First-principles data

r2SCAN+rVV10 gives a C atom (bonded to 3 H and C; one of 4 alike) of intact adsorbed Zr(NEtMe)4 on bare Si(100), with buckled dimers (p(2×2)) (coverage 0.42 per nm²) (remark: partly dissociated, with a bond stretched by over 18%) a C–H bond length of 1.09 Å, an interatomic distance between bonded C atoms of 1.53 Å and a vertical position with respect to the top non-H surface atom prior to adsorption of 4.6 Å.

r2SCAN+rVV10 predicts that a C atom (bonded to 3 H and Pt; C-Pt 2.12 Å) of intact adsorbed Pt(MeCp)Me3 on Ru(0001) with a quarter monolayer of atomic oxygen adsorbed at hcp hollows in a (2×2) arrangement (at a coverage of 0.99/nm²) (remark: partly dissociated, with a bond stretched by over 18%) has a C–H bond length of 1.09 Å and a vertical position with respect to the top non-H surface atom prior to adsorption of 3.1 Å.

r2SCAN+rVV10 gives a C atom (bonded to 3 H and N; one of 2 alike) of intact adsorbed HNMe2 on clean Ge(100)-p(2×2) surface with asymmetric dimers (at a coverage of 0.78/nm²) a C–H bond length of 1.09 Å, a C–N bond length of 1.48 Å and a vertical position with respect to the top non-H surface atom prior to adsorption of 1.2 Å.

r2SCAN+rVV10 gives a C atom (bonded to 3 H and Si; C-Si 1.87 Å) of intact adsorbed SiMe3(NMe2) on bare (10$\bar{1}$0) face of beta-Si$_3$N$_4$ (at a coverage of 0.76/nm²) (remark: a bond of the surface opens) a C–H bond length of 1.09 Å and a vertical position with respect to the top non-H surface atom prior to adsorption of 5.1 Å.

r2SCAN+rVV10 predicts that a C atom (in C4H11O3Ti; bonded to 3 H and C; one of 2 alike) of the adsorbed product of the step O-Ti(OEt)3* + H2O → O-Ti(OH)(OEt)2* + EtOH (earlier: Ti(OEt)4 monomer binds at O-H and loses OEt as EtOH) on hydroxylated anatase TiO2(001), with 4.7 terminal OH per nm² (coverage 0.78 per nm²) (remark: the real surface's full reconstruction is left out; the product may have lower forms) has a C–H bond length of 1.09 Å, an interatomic distance between bonded C atoms of 1.51 Å and a vertical position with respect to the top non-H surface atom prior to adsorption of 2.9 Å.

r2SCAN+rVV10 gives a C atom (bonded to 3 H and N; one of 2 alike) of intact adsorbed HNMe2 on amorphous HfO2 with 6.7 F per nm² (coverage 0.84 per nm²) (remark: one small patch, and a learned potential made the glass; the surface is metastable, as it has a lower form; a bond of the surface opens) a C–H bond length of 1.09 Å, a C–N bond length of 1.48 Å and a vertical position with respect to the top non-H surface atom prior to adsorption of 0.6 Å.

r2SCAN+rVV10 predicts that a C atom (in CH3Si; bonded to 3 H and Si) of reacted SiMeCl3 (split into CH3Si (on Mo) and 3 × Cl (on Mo)) on bare Mo(110) slab (at a coverage of 0.89/nm²) (remark: other products may be lower) has a C–H bond length of 1.09 Å, a C–Si bond length of 1.88 Å and a vertical position with respect to the top non-H surface atom prior to adsorption of 3.7 Å.

r2SCAN+rVV10 predicts that a C atom (in C12H10Co2O6; bonded to H, C and 2 Co) of reacted dicobalt hexacarbonyl tert-butylacetylene (rearranged) on hydroxylated monoclinic ZrO$_2$($\bar{1}$11) surface (4.5 bridging OH/nm²) (at a coverage of 0.75/nm²) (remark: other products may be lower) has a C–H bond length of 1.09 Å, an interatomic distance between bonded C atoms of 1.42 Å, a shortest C–Co bond length of 1.93 Å, a longest C–Co bond of 1.98 Å and a vertical position with respect to the top non-H surface atom prior to adsorption of 3.5 Å.

r2SCAN+rVV10 predicts that a C atom (in C11H10Co2O5; bonded to H, C and 2 Co) of the adsorbed product of the step CCTBA → CO* + C11H10Co2O5* (CCTBA dissociates at its Co-C bond) on bare (0001) surface of α-Al$_2$O$_3$ (at a coverage of 0.73/nm²) (remark: the product may have lower forms) has a C–H bond length of 1.08 Å, an interatomic distance between bonded C atoms of 1.33 Å, a shortest C–Co bond length of 1.91 Å, a longest C–Co bond of 2.02 Å and a vertical position with respect to the top non-H surface atom prior to adsorption of 2.3 Å.

r2SCAN+rVV10 predicts that a C atom (in C6H18ClSb2Si2; bonded to 3 H and Si; one of 6 alike) of the adsorbed product of the step O-SbCl2* + Sb(SiMe3)3 → O-SbCl(Sb(SiMe3)2)* + SiMe3Cl (earlier: SbCl3 binds at O-H and loses Cl as HCl) on hydroxylated α-cristobalite SiO$_2$(101) (single silanols, 4.9 OH/nm²) (at a coverage of 0.61/nm²) (remark: the product may have lower forms) has a C–H bond length of 1.09 Å, a C–Si bond length of 1.87 Å and a vertical position with respect to the top non-H surface atom prior to adsorption of 4.3 Å.

r2SCAN+rVV10 predicts that a C atom (in C5H4; bonded to H and 2 C, and to Cu of the surface; one of 4 alike) of the adsorbed product of the step C5H5* → C5H4* + H* (earlier: Cp is adsorbed alone) on bare Cu(111) slab (at a coverage of 1.14/nm²) (remark: the product may have lower forms) has a C–H bond length of 1.09 Å, a minimum C–C bond length of 1.44 Å, a longest C–C bond length of 1.45 Å, a bond length between adsorbate C and surface Cu of 2.09 Å and a vertical position with respect to the top non-H surface atom prior to adsorption of 2.0 Å.

r2SCAN+rVV10 gives a C atom (bonded to H and 2 C; one of 4 alike) of intact adsorbed benzotriazole on bare cubic TaN(100), distorted (coverage 0.65 per nm²) (remark: the thin slab distorts; the surface is metastable, as it has a lower form) a C–H bond length of 1.08 Å, an interatomic distance between bonded C atoms of 1.39 Å and a vertical position with respect to the top non-H surface atom prior to adsorption of 3.2 Å.

r2SCAN+rVV10 gives a C atom (in CH3; bonded to 3 H, and to Ti of the surface) of the adsorbed product of the step AlMe2Cl → AlMeCl* + Me* on bare TiN (100) substrate (at a coverage of 0.86/nm²) (remark: the program warned about the relaxation's electronic state; the product may have lower forms) a C–H bond length of 1.10 Å, a bond length between adsorbate C and surface Ti of 2.14 Å and a vertical position with respect to the top non-H surface atom prior to adsorption of 2.3 Å.

r2SCAN+rVV10 predicts that a C atom (in C2H6Ga; bonded to 3 H and Ga; one of 2 alike) of reacted GaMe3 (split into C2H6Ga (on O) and CH3O (with O from the slab, with no bond to the surface)) on bare Cu$_2$O (111) substrate (at a coverage of 0.81/nm²) (remark: another termination may be more stable; the surface is metastable, as it has a lower form; includes a rearrangement of the slab; other products may be lower) has a C–H bond length of 1.09 Å, a C–Ga bond length of 1.96 Å and a vertical position with respect to the top non-H surface atom prior to adsorption of 2.4 Å.

r2SCAN+rVV10 predicts that a C atom (bonded to 3 H and C) of intact adsorbed EtSH on In$_2$O$_3$(111) (bixbyite, clean surface) (at a coverage of 0.56/nm²) (remark: at best metastable, as a reacted form is lower) has a C–H bond length of 1.09 Å, an interatomic distance between bonded C atoms of 1.52 Å and a vertical position with respect to the top non-H surface atom prior to adsorption of 2.7 Å.

r2SCAN+rVV10 gives a C atom (bonded to 3 H and N; one of 2 alike) of intact adsorbed SiMe3(NMe2) on bare (010) face of beta-Ga$_2$O$_3$ (at a coverage of 0.73/nm²) (remark: the surface is metastable, as it has a lower form) a C–H bond length of 1.09 Å, a C–N bond length of 1.49 Å and a vertical position with respect to the top non-H surface atom prior to adsorption of 2.4 Å.